We ran DFT-r2SCAN on Rh5IrWV (Amm2) and found that its mean distance from V to its 12 nearest neighbours is 2.691 Å.